First-principles data

surface reaction Ti(N(CH3)2)(ads) → Ti(ads) + N(CH3)2(ads) on Al3Ti(110) (Al termination) / rev-vdW-DF2 (remark: this method puts whole depositions too far uphill; the program warned about an electronic state) / reaction energy (each species adsorbed separately) 0.42 eV
bare Ru(0001) slab, reaction [C4H9N]H* + HfCl4 → [C4H9N]HfCl3* + HCl at a full inhibitor layer of butylamine (bound by BuNH2 → C4H10N* + ½ H2; 2.5 per nm²), in-plane cell area 1.57 nm² / optB88-vdW//r²SCAN+rVV10 (remark: not checked against measurements; the separated products may be too high) / reaction energy (from the separated reactants to the separated products) 1.14 eV
4H-polytype SiC, (000-1) surface with bilayer steps, remaining dangling bonds terminated by H, reaction Cl* + H* → HCl(g) (recombinative desorption) at an atom of a step's edge and a top atom bonded to it (Si-Cl and C-H), in-plane supercell area 2.62 nm² / HSE06-D3(BJ)//r²SCAN+rVV10 (remark: not checked against measurements) / reaction energy (to the separated products) 4.04 eV / reaction energy (to the adsorbed products, before desorption) 3.64 eV / desorption energy of the gaseous product 0.40 eV
the reaction CH2NH* → CH2* + NH* on Si-terminated tetragonal MoSi2(112) / RPBE//rev-vdW-DF2 (remark: not checked against measurements) / reaction energy (each species adsorbed separately) -0.49 eV
α-cristobalite SiO2(101) with single silanols (one OH per surface Si) at 4.9 per nm², reaction O-Hf(C5H5)(NMe2)2* + O3 → O-Hf(NMe2)2(C5H5O3)* (oxidant's insertion; following O-H* + HfCp(NMe2)3 → O-Hf(C5H5)(NMe2)2* + HNMe2; the grafted Hf is bonded to one O of the surface), in-plane supercell area 1.63 nm² / RPBE//r²SCAN+rVV10 (remark: not checked against measurements) / reaction energy (from the separated reactants to the product) 0.04 eV / reaction energy (from the separated reactants to the product, at the best site found) -0.17 eV
the reaction Co(tmeda)Cl2* + H* → Co(tmeda)Cl* + HCl* on Co/Si-terminated CoSi(100), tmeda: tetramethylethylenediamine / rev-vdW-DF2 (remark: this method puts whole depositions too far uphill) / reaction energy (each species adsorbed separately) 1.15 eV
the reaction MoCl5* + SiH3* → MoCl4* + SiH3Cl* on Mo(111) / rev-vdW-DF2 (remark: this method puts whole depositions too far uphill) / reaction energy (each species adsorbed separately) 1.41 eV
TiSi2(131) surface step SiH3F(ad) → SiH3(ad) + F(ad) (Strukturbericht C54, Si/Ti-terminated, cell edges a < b < c) / optB88-vdW//rev-vdW-DF2 (remark: not checked against measurements) / reaction energy (each species adsorbed separately) -1.03 eV